Calculated properties

Compound	Symmetry	System	Theory	Mean density of states in a window of roughly ±0.2 eV centred on E_F [states/eV per atom]
Zr4SiC2P	P-6m2, no. 187	(11-20) face, film 6.7 angstroms in thickness	GGA-PBEsol	0.522